Within HSE06 ΔSCF on r2SCAN+rVV10 geometries, an N atom (in C7H13HfN2; bonded to 2 C and Hf; accepting an H bond from N) of the adsorbed product of the step N-Hf(C5H5)(NMe2)2* + NH3 → N-Hf(C5H5)(NH2)(NMe2)* + HNMe2 (earlier: HfCp(NMe2)3 binds at N-H and loses NMe2 as HNMe2) on β-Si3N4(0001) surface with 6.0 NH2 and 6.0 NH groups per nm² (areal coverage of 0.67 per square nanometer) (remark: its lab check passed, but had no case like this; the product may have lower forms) is found to have a core-level N 1s binding energy (from the vacuum level of the adsorbate-free surface, calibrated to one measured line) of 401.84 eV and a core-level N 1s binding-energy shift (relative to the substrate's own line) of 1.41 eV.